Calculations on a (111) film of YbPb3 (about 8 Å thick, with In for the outermost Pb) with DFT (PBEsol) (remark: doubtful: the average over energy may be far from the value at the Fermi level itself, and can even change the other way) yield a density of states within about 0.2 eV of the Fermi level of 1.183 states/eV per atom.